First-principles data

La2MoMnSi2C [Cm]
functional: r²SCAN
net magnetic moment: 0.0 μB per atom

rubidium lead protactinium oxide (RbPbPaO5) [C2/c]
functional: r²SCAN + spin-orbit coupling
valence spin splitting: 0.00 meV
valence spin splitting coefficient α: 0.00 eV Å
conduction spin splitting: 0.00 meV
conduction spin splitting coefficient α: 0.00 eV Å

K2Zn3SiAs4 [C222]
functional: r²SCAN
mean Bader basin volume (K): 22.2 Å³
mean Bader basin volume (Zn): 14.6 Å³
mean Bader basin volume (Si): 13.6 Å³
mean Bader basin volume (As): 32.8 Å³

sodium lanthanum scandium telluride (Na3La2ScTe6) [C2/m]
functional: r²SCAN+rVV10
electrons per atom (filled shells, La 5d): 1.8
electrons per atom (filled shells, La 4f): 0.2
band centre from the valence band top (filled shells, La 4f): -0.91 eV
electrons per atom (filled shells, Sc 3d): 1.6
band centre from the valence band top (filled shells, Sc 3d): -1.68 eV
electrons per atom (filled shells, Te 5s): 1.8

Lu5Si3 [P63/mcm]
functional: r²SCAN
shear modulus: 68.4 GPa
Young's modulus: 162 GPa
Poisson ratio: 0.18
density: 8.95 g/cm³
hydrostatic bulk modulus: 83.9 GPa
universal anisotropy index: 0.10
experimental value: density = 8.884 g/cm³ (X-ray)

Y2Pt9Bi intermetallic [P4/mmm]
functional: r²SCAN
bulk modulus: 186 GPa

iron nickel boride (FeNi8B2) [C2/m]
functional: r²SCAN
field gradient Vzz (Fe): 1.25 ×10²¹ V/m²
field gradient's asymmetry (Fe): 0.01
field gradient Vzz (B): 0.34 ×10²¹ V/m²
field gradient's asymmetry (B): 0.86
quadrupole coupling size (B): 0.332 MHz
highest NQR line (B): 0.185 MHz

Sr2PtN2 [I4/mmm]
functional: HSE06
theoretical least direct gap: 1.41 eV